Calculated properties

[phonons alone in r²SCAN, at 300 K] CdAu3 [I4/mmm]: mean free path of electrons at 300 K in r2SCAN = 16.1 nm
[phonons alone in r²SCAN, at 300 K] Ti2Sc3N5 [I4/mmm]: mean free path of electrons at 300 K in r2SCAN = 9.6 nm